DFT results

α-Al2O3(0001) slab with a fluorinated surface holding 15.3 F per nm², reaction Al* + F* + Zn(C2H5)2(g) → Al(C2H5)* + ZnF(C2H5)(g) at a top Al atom (originally bonded to 3 O and 3 F), lateral cell area of 1.37 nm² | HSE06-D3(BJ)//r2SCAN+rVV10 (remark: not checked against measurements) | reaction energy of the ligand uptake step 1.82 eV